formula	symmetry	case	functional	remark	result
Ba2GeP2	P21/c	at 600 K	r2SCAN+rVV10	-	cubic-to-harmonic force ratio in percent at classical thermal displacements 27; percentage share of four-phonon interactions in the scattering of heat-conducting phonons 10; coherences' conductivity κC as a percentage of total lattice thermal conductivity 13
orthorhombic Ba₂SnSb₂	No. 36	-	r2SCAN+rVV10 and r2SCAN	-	largest squared electromechanical coupling factor for thickness-shear vibration 3.3 %; maximum e31,f 0.40 C/m2; highest figure of merit for piezoelectric energy harvesting 0.95 GPa
Li5GaO4	Pbca	at 300 K	r2SCAN	-	frequency at 50% cumulative lattice thermal conductivity for 100 nm grains 83 cm-1; frequency at 90% cumulative lattice thermal conductivity for 100 nm grains 142 cm-1
HTB-FeF3	Cmcm	-	r2SCAN+U	-	Fe RMS displacement per axis at 0 K 0.040 angstrom; F RMS displacement per axis at 0 K 0.066 angstrom
monoclinic Ag₂VO₂(PO₄)	No. 12	hole transport	r2SCAN + spin-orbit coupling	The holes are so heavy that they may hop rather than move in bands, which the calculation assumes	thermoelectric power at 600 K and a carrier density of 1e+18 cm⁻³ 786 uV/K; thermoelectric power at 600 K and a carrier density of 1e+19 cm⁻³ 587 uV/K; thermoelectric power at 600 K and a carrier density of 1e+20 cm⁻³ 389 uV/K; thermoelectric power at 600 K and a carrier density of 1e+21 cm⁻³ 193 uV/K
hexagonal Li₈SiO₆	No. 185	-	r2SCAN	-	longitudinal e_max 0.13 C/m2; maximum d33 over all directions 0.6 pC/N; maximum shear piezoelectric response d_shear 0.8 pC/N; hydrostatic charge coefficient dh (absolute value) 1.3 pC/N; largest longitudinal open-circuit electric field per unit uniaxial stress 10.1 mV m/N; largest squared electromechanical coupling coefficient for thickness vibration 0.2 %
Zr2Pd2GaBi	I-42d	-	r2SCAN	-	root mean square atomic displacement (Bi, ∥ c, 298 K) 0.073 angstrom; rms displacement of Bi perpendicular to c at 298 K 0.070 angstrom
tetragonal Sr₂Pd₄ZnSi₃	No. 115	-	r2SCAN	-	energy below which phonons contribute half of the electrical resistivity at 77 K 7.4 meV
cubic Am₂Ge₂O₇	No. 227	at 300 kelvin	r2SCAN	-	lattice thermal conductivity 8.0 W/m-K; lattice thermal conductivity without isotope scattering 8.0 W/m-K; lattice thermal conductivity at a grain size of 100 nm 4.8 W/m-K; thermal diffusivity α (lattice only) 2.9 mm²/s; CV 2.75 MJ/(m³ K); heat-capacity-weighted anharmonic linewidth-to-frequency ratio in percent 1.9
rhombohedral Li₁₆Ta₂ON₈	No. 148	-	r2SCAN	-	high-frequency dielectric constant 4.29; ionic dielectric constant 5.16; index of refraction (n) 2.07; Δn 0.015; sub-gap reflectivity R 0.122; high-frequency polarizability α∞ 32.2 Å³ per formula unit
La4MgSi3O13	P63	-	r2SCAN	-	max. phonon frequency 1025 cm-1; mean vibrational frequency 401 cm-1; Debye temperature from the mean phonon frequency 769 K; largest phonon band gap 274 cm-1; zero-point energy 74.5 meV/atom; heat capacity per unit mass at constant volume and 298 K 0.436 J/g·K
triclinic CaC₂O₄·3H₂O	No. 2	-	r2SCAN+rVV10	-	average on-site force constant of Ca 141 N/m; average on-site force constant of H 262 N/m; average on-site force constant of C 884 N/m; average on-site force constant of O 481 N/m
orthorhombic CuGaSeS	No. 24	-	r2SCAN	-	largest squared electromechanical coupling factor for thickness-shear vibration 0.0 %; maximum e31,f 0.03 C/m2; highest figure of merit for piezoelectric energy harvesting 0 GPa
orthorhombic GeS	Pnma	holes	r2SCAN + spin-orbit coupling	-	thermoelectric power at 300 K and a carrier density of 1e+18 cm⁻³ 518 uV/K; thermoelectric power at 300 K and a carrier density of 1e+19 cm⁻³ 322 uV/K; thermoelectric power at 300 K and a carrier density of 1e+20 cm⁻³ 143 uV/K; thermoelectric power at 300 K and a carrier density of 1e+21 cm⁻³ 67 uV/K
triclinic Cu₃(AsO₄)₂	No. 2	-	r2SCAN and HSE06	-	static k value 7
triclinic C₁₀H₆CoN₆NaO₈	No. 2	-	r2SCAN+rVV10	-	Na RMS displacement per axis at 0 K 0.068 angstrom; Co RMS displacement per axis at 0 K 0.041 angstrom; C RMS displacement per axis at 0 K 0.063 angstrom; O RMS displacement per axis at 0 K 0.072 angstrom; N RMS displacement per axis at 0 K 0.060 angstrom; H RMS displacement per axis at 0 K 0.135 angstrom